First-principles data

HfMoN2(11-20) surface (#187) (3.6 Å slab) was studied in r2SCAN, where its vacuum work function equals 3.14 eV.